GaAl3P2Sb2 [Cm], Si substituting for P (Si_{P}) (next to 2 Al and 2 Ga), 1/12 substitution | HSE | calculated largest eigenvalue gap in the neighborhood of the Fermi level: 1.211 eV | calculated energy separation between the highest filled and lowest empty states: 0.000 eV
BaGaGe [P-6m2] | HISS+SOC | D(E) averaged from about 0.4 eV below to about 0.4 eV above EF: 0.372 states/eV per atom
BaLa3, (11-20)-oriented film, about 11 Å thick, with europium in place of the outermost barium | HSE12s | D(E) averaged from about 0.2 eV below to about 0.2 eV above EF: 1.376 states/eV per atom | spin polarization near EF: -0.49 % | largest local spin magnetic moment μ_spin: 7.215 Bohr magnetons
K3LaBr6 (11-20) [R-3], d_slab = 12.4 Å | HSE | calculated minimum direct band gap: 4.772 eV
HfPtS4 [C2/m], 2D form, 2 ML | rev-vdW-DF2 | energy of cleavage: 0.30 J/m²
MgLa2Pd3As4 [P-4m2], neutral vacancy on the La sublattice (V_{La}), 40-atom cell, μi = μi(pure element) | r2SCAN-L (remark: doubtful: it includes the strain energy of another functional's geometry) | ΔEf: 3.60 eV
W8Mo [I4/mmm], neutral Mo-on-W antisite (Mo_{W}) (next to 2 Mo and 6 W), simulation box of 27 atoms | rev-vdW-DF2 | D(E) averaged from about 0.4 eV below to about 0.4 eV above EF: 0.530 states/eV per atom
La2Pt2Ge3 [P21/m], Y substituting for La (Y_{La}) (9-fold site), 1/8 substitution | r2SCAN+SOC | D(E) averaged from about 0.4 eV below to about 0.4 eV above EF: 0.389 states/eV per atom
GeO2, (001) film, about 10 Å thick, with S for the outermost O | r²SCAN | electron affinity χ: 4.82 eV
Ba2NH [P-3m1], (11-20) surface, 9.6 Å film | SCAN (remark: doubtful: it includes the strain energy of another functional's geometry) | surface energy per unit area: 0.62 J/m²
La3Rh4Ga2 (0 1 0) [C2/m], d_slab = 6.3 Å | r²SCAN | work function Φ: 3.08 eV
BaTa2O6 [C2/m] | HSE | calculated largest eigenvalue gap in the neighborhood of the Fermi level: 5.623 eV | calculated energy separation between the highest filled and lowest empty states: 5.623 eV; vs lab value: BaTa2O6 (orthorhombic): band gap = 4.1 eV
L12 TiPt3 [Pm-3m], Au substituting for Ti (Au_{Ti}), with 11.1% gold | HSE | D(E) averaged from about 0.4 eV below to about 0.4 eV above EF: 0.308 states/eV per atom
Ga5Al7 [C2/m] | LDA | D(E) averaged from about 0.4 eV below to about 0.4 eV above EF: 0.385 states/eV per atom
La2ZnN2 [I4/mmm], C substituting for N, 1 in 10 | SOGGA (remark: doubtful: it includes the strain energy of another functional's geometry) | ΔE_sub: 2.75 eV
Ga2Al2BAs5 [R3m], neutral B-on-Ga antisite (B_{Ga}) (site 1 of 2), simulation box of 40 atoms | GGA-PBEsol | calculated energy separation between the highest filled and lowest empty states: 0.141 eV
MnNiSn [F-43m] | r2SCAN+rVV10 | formation energy per atom: -0.23 eV atom⁻¹
Hf3Pd4Ge2Si2 [C2/m], neutral interstitial O atom (O_{i}), simulation box of 33 atoms | HSE | D(E) averaged from about 0.4 eV below to about 0.4 eV above EF: 0.239 states/eV per atom
Sc3CuAl2 [P4/mmm] | r2SCAN-L | average volume per atom: 18.4 Å^3/atom
Ca5Pd2 [P-1], Ta substituting for Ca (Ta_{Ca}) (4-fold site), 1/20 substitution | MACE-MPA-0 (machine-learned potential) | ΔE_sub: 2.17 eV
YScO2 [R-3m], neutral O self-interstitial (O_{i}), simulation box of 28 atoms | r²SCAN | maximum host-atom displacement: 0.213 Å
MgCdZnSe3 [P3m1], Ga substituting for Zn (Ga_{Zn}) (site 2 of 2), 1/6 substitution | r2SCAN+D3(BJ) (remark: doubtful: the moment doesn't fit the electron count, so bands are partly filled on this k-mesh) | calculated largest eigenvalue gap in the neighborhood of the Fermi level: 1.076 eV | calculated energy separation between the highest filled and lowest empty states: 0.000 eV
V3Mo2Rh [P4/mmm], (101) surface, 11.5 Å film | PET-OMat-S (machine-learned potential) | surface energy per unit area: 2.65 J/m²
stannite Cu2CdSnTe4, Mn substituting for Cu (Mn_{Cu}), with 10% manganese | GGA-PBEsol (remark: doubtful: the moment doesn't fit the electron count, so bands are partly filled on this k-mesh) | total spin magnetic moment of the cell: 4.75 Bohr magnetons | largest local spin magnetic moment μ_spin: 4.088 Bohr magnetons
VRuCoGa [F-43m] | GGA-PBEsol (remark: without LO-TO splitting) | highest optical phonon frequency at Γ: 239 cm^-1
La3Ga3Al8 [Immm], Si substituting for Ga (10-fold site), 1 in 9 | r²SCAN | D(E) averaged from about 0.4 eV below to about 0.4 eV above EF: 0.343 states/eV per atom
Hf2Ta2S5Se3 [P3m1], neutral Se-on-S antisite (Se_{S}) (site 5 of 5), 36-atom cell, μi = μi(pure element) | PET-OMat-S (machine-learned potential) (remark: doubtful: it includes the strain energy of another functional's geometry) | ΔEf: 0.33 eV
MgLaZn2In [I-4m2], neutral La-on-In antisite (La_{In}), 25-atom cell, μi = μi(pure element) | LDA (remark: doubtful: it includes the strain energy of another functional's geometry) | ΔEf: 1.48 eV
Be2SSe [P-4m2], As substituting for S (As_{S}), with 25% arsenic | LDA | calculated largest eigenvalue gap in the neighborhood of the Fermi level: 1.423 eV | calculated energy separation between the highest filled and lowest empty states: 0.000 eV
Ho2CN2O2 [P-3m1] | r²SCAN | total magnetic moment per atom: 1.14 μ_B/atom
C49-titanium disilicide | MS-PBEl | D(E) averaged from about 0.4 eV below to about 0.4 eV above EF: 0.269 states/eV per atom
Ga4PBi3 [P-43m] | LDA | D(E) averaged from about 0.4 eV below to about 0.4 eV above EF: 0.106 states/eV per atom